Calculated properties

Au2Ge3Mg2SiSr2 (space group C2) / AM05 (remark: doubtful: it includes the strain energy of another functional's geometry) / formation energy -0.6 eV/atom
Al5GaN4P2 (space group P3m1), under an applied pressure of 4.5 GPa / GGA-PBEsol / volume 13 Å³/atom
AlCuPtRu (space group P42/mmc) / optB88-vdW / density of states within about 0.2 eV of the Fermi level 1.010 states/eV per atom / spin polarisation near the Fermi level -7.91 % / largest spin moment on one atom 0.266 μB
Ge3MoPd3Ti2 (space group Amm2) / HSE03 / density of states within about 0.2 eV of the Fermi level 0.560 states/eV per atom
HfPt3B (space group Pm-3m) / AM05 / formation energy -0.4 eV/atom
I2Sn3Te2 (space group C2/m) / HSE06 / formation energy -0.4 eV/atom
BeSeTe3Zn3 (space group Cm) / GGA-PBEsol / lowest optical phonon at the zone centre (negative if imaginary) 41.14 cm⁻¹
CsS2Sc (space group P63/mmc), uniaxially strained by -1.5% along [1-100] / GGA-PBEsol / energy relative to the unstrained cell 1.372 meV/atom / uniaxial stress, positive in tension -1.122 GPa